DFT results

Q: What does r2SCAN+D3(BJ) give for BaRh2Cu (space group R-3m, rhombohedral)?
A: The formation energy is -0.08 eV/atom.

Task: estimate the rev-vdW-DF2 result for ordered WS1.5Te0.5 (space group P3m1, trigonal).
Answer: calculated band gap 0.43 eV

Task: estimate the PET-OMat-S (machine-learned potential) result for CuAgCdSnSe4 (space group I-4).
Answer: bulk modulus 49 GPa

Q: What does G0W0+BSE give for MgGaAlSeSTe2 (space group P1, triclinic) (biaxial ε_∥ = +0.5%, (010) plane)?
A: The refractive index at 589 nm with excitons is 2.713.

Q: What does r2SCAN give for ordered Mg0.5Zn0.5O (space group Pmn21, orthorhombic) (biaxial ε_∥ = +0.8%, (001) plane)?
A: The lattice constant a is 3.287 Å, the lattice constant b is 5.524 Å, the lattice constant c is 5.456 Å, the density is 4.079 g/cm³, the mean distance to the nearest neighbour is 1.950 Å and the shortest distance from Mg to its first shell of neighbours is 1.949 Å.

Q: What does r2SCAN give for CaAgSbO4 (space group I-4, tetragonal)?
A: The volume is 19.4 Å³/atom.

Task: estimate the PBEsol result for RbCrF6 (space group R-3, rhombohedral) (biaxial ε_∥ = -1.2%, (0001) plane).
Answer: lowest optical phonon at the zone centre (negative if imaginary) 43.23 cm⁻¹

Task: estimate the B3PW91 result for orthorhombic lanthanum tantalate.
Answer: calculated band gap 5.20 eV

Q: What does TM give for Cu3Au-type MnNi3 (biaxial ε_∥ = -1.6%, (001) plane)?
A: The density of states within about 0.2 eV of the Fermi level is 0.769 states/eV per atom, the mean Fermi velocity is 3.194 10⁵ m/s, the spin polarisation near the Fermi level is 9.98 %, the largest spin moment on one atom is 3.264 μB, the energy relative to the unstrained cell is 5.015 meV/atom and the mean in-plane stress, positive in tension is -4.546 GPa.
Experimentally, unstrained MnNi3 (Pm-3m) has an ordered moment of 3.2 μB (for Mn, ordered alloy).

Q: What does HISS give for PdPt2Bi2 (space group R-3m, rhombohedral)?
A: The density of states within about 0.2 eV of the Fermi level is 0.317 states/eV per atom.

Q: What does HSE06 give for Ta2Mo2CN3 (space group Pm, monoclinic) (remark: doubtful: it includes the strain energy of another functional's geometry)?
A: The formation energy is -0.76 eV/atom.

Q: What does HSE06 give for ScSbSe (space group P4/nmm) (+1.5% uniaxial strain along [001])?
A: The volume is 24.2 Å³/atom.

Task: estimate the PBEsol result for In2TeS5 (space group P1) (remark: doubtful).
Answer: hole mass (harmonic mean over directions) 1.819 m_e

Q: What does r2SCAN+rVV10 give for MgSc2HfO6 (space group R3, rhombohedral)?
A: The volume is 11.5 Å³/atom.

Task: estimate the OFR2 result for PdAuAgIn (space group P42/mmc, tetragonal).
Answer: volume 17.0 Å³/atom

Task: estimate the r2SCAN result for Zn2CdSe2Te (space group Cmc21, orthorhombic) (remark: without LO-TO splitting).
Answer: highest zone-center phonon frequency 211 cm-1